Within MS-PBEl, Mo3W2ZrN6 [P312, No. 149] is found to have an average DOS within approximately ±0.4 eV of the Fermi level of 0.437 states/eV per atom.

Ba4Pt8As3P [C222] was studied in PET-MAD-S 1.6 (machine-learned potential), where its maximum phonon frequency at Γ (simulation cell) equals 496.2 1/cm and its formation energy referenced to the I41/amd phases of BaPt2P and BaPt2As equals -2.220 meV per atom.

A (101) slab of Al3NiMn2 [P4/mmm, No. 123] (film thickness 8.0 Å) was studied in DFT-PBEsol, where its average DOS within approximately ±0.2 eV of the Fermi level equals 0.657 states/eV per atom, its spin polarisation of the electronic states near the Fermi level equals -19.28 % and its highest spin moment of any atom equals 3.367 μ_B.

Within DFT-r2SCAN, the (11-20) surface of YScCS [R3m] (3.6 Å film) is found to have a calculated E_gap of 1.76 eV.